Computed values

1. isolated neutral Kr–Ir atom pair, lowest electronic state found, relative to the separate atoms: scalar-relativistic Hartree-Fock (remark: not checked against measurements) pair potential V(r) at r = 0.35 Å 9444.7 eV, pair potential V(r) at r = 0.4 Å 6499.2 eV, pair potential V(r) at r = 0.45 Å 4585.5 eV, pair potential V(r) at r = 0.5 Å 3262.7 eV, pair potential V(r) at r = 0.6 Å 1719.0 eV, pair potential V(r) at r = 0.7 Å 983.3 eV